Task: estimate the r2SCAN molecular dynamics result for a recoiling Mg atom in MgO (Fm-3m) (bonded to 6 O, 184-atom cell at 0 K, kicked along [-0.03 0.87 1], 41° from pointing at a bonded neighbour, on a line that passes 0.2 Å from the Mg atom 3.0 Å ahead, one trajectory after a recoil of 39.1 eV) (remark: may depend on the cell's size, as an interstitial ended nearer an image of its vacancy).
Answer: number of vacant Mg sites left 1, number of vacant O sites left 0.00, number of atoms left out of place (interstitial, shifted or on another element's site) 1, number of atoms that took a like atom's site 3 and final distance of the struck atom from its site 2.9 Å